Computed values

[r²SCAN on r²SCAN+rVV10 geometries] uncovered (111) face of iridium, surface Ir atom (bonded to H and 9 Ir, and to Si of the adsorbate; 0.1 Å above the adsorbate-free surface's top heavy atom; one of 3 alike) beside the adsorbed product of the step SiH3* → SiH2* + H* (earlier: SiH4 dissociates at its bond to H), θ = 0.98 nm⁻² (remark: one H had left the Si atom beforehand, which the equation doesn't show; the product may have lower forms): net Bader charge of the iridium atom in the ground state = -0.45 e, final-state Bader charge of Ir, including the core-hole charge = -0.54 e, highest minus lowest initial-state Ir 4f7/2 core-level shift (CLS) among like atoms = 0.18 eV